Simulation summary

At the r2SCAN level, Nb6InSb (Pm-3) (remark: the magnetic order is undecided) shows a net magnetization of 0.07 μ_B/atom.

According to r2SCAN, strontium platinum germanide (Sr₂PtGe₂) (No. 71) has a net magnetization of 0.00 μ_B/atom.

At the r²SCAN+rVV10 level, CdAl₄As₄Se (No. 160) shows a net magnetization of 0.00 μ_B/atom.

According to r²SCAN+rVV10, Zr₂(AsO₄)₂(SO₄) (No. 7) has a net magnetization of 0.00 μ_B/atom.

According to r²SCAN+rVV10, sodium bismuth oxide (NaBiO₃) (No. 62) has a net magnetization of 0.00 μ_B/atom.

According to r²SCAN+rVV10, Cd₂Zn₂Te₃Se (No. 5) has a net magnetization of 0.00 μ_B/atom.

According to r²SCAN+U, copper vanadium oxide (CuV₅O₁₂) (No. 12) has a net magnetization of 0.22 μ_B/atom.

According to r2SCAN, CsCl-type CaPd has a net magnetization of 0.00 μ_B/atom.

At the r2SCAN level, scandium gallium oxide (ScGaO₃) (No. 185) shows a net magnetization of 0.00 μ_B/atom.

According to HSE06+D3, Sr2NCl (R-3m) has a net magnetization of 0.00 μ_B/atom.

At the r2SCAN level, anti-K2NiF4-type K₄OBr₂ shows a net magnetization of 0.00 μ_B/atom.

According to r²SCAN+rVV10, sillenite-type Bi₁₂AlO₂₀ has a net magnetization of 0.00 μ_B/atom.

According to r²SCAN+rVV10, Cd₃SbI₂Cl (No. 6) has a net magnetization of 0.00 μ_B/atom.

According to r²SCAN+rVV10, orthorhombic PrGaO₃ (remark: 4f moments left out) has a net magnetization of 0.00 μ_B/atom.

According to r2SCAN, Mg₈Ga intermetallic (No. 139) has a net magnetization of 0.00 μ_B/atom.

According to r²SCANh, alpha-Y₂TiO₅ has a net magnetization of 0.00 μ_B/atom.